Simulation summary

* Mo diffusion along the (10-13)[1-210] symmetric tilt grain boundary in hcp Ru: GGA-PBEsol (remark: the same calculation in r2SCAN missed its lab check) ΔE_sub of Mo relative to the most stable Mo state there 0.00 eV, substitutional molybdenum–ruthenium vacancy pair energy relative to the most stable molybdenum state there 2.19 eV